wurtzite AlN, H–H defect pair (H_i–H_i), charge -1, spin 1/2, about C3v symmetry, nucleus: Al with 4 N at 1.84 to 1.91 Å, 3.97 Å from the atom with the most spin, mean of 3 alike
functional: HSE06 hybrid DFT
remark: this charge is never the stable one; the isotropic part lacks core polarization
principal ²⁷Al hyperfine value (smallest in size): 36.8 MHz
principal ²⁷Al hyperfine value (middle in size): 36.8 MHz
principal ²⁷Al hyperfine value (largest in size): 48.4 MHz

theta-Al2O3, substitutional N on the O site (N_O), charge +2, spin 1/2, on the O site with 3 Al at a mean 1.83 Å, about C1 symmetry, nucleus: Al with 4 O at 1.72 to 1.85 Å, 2.7 Å from the atom with the most spin
functional: HSE06 hybrid DFT
remark: the isotropic part lacks core polarization
principal ²⁷Al hyperfine value (smallest in size): -2.17 MHz
principal ²⁷Al hyperfine value (middle in size): -4.99 MHz
principal ²⁷Al hyperfine value (largest in size): -5.25 MHz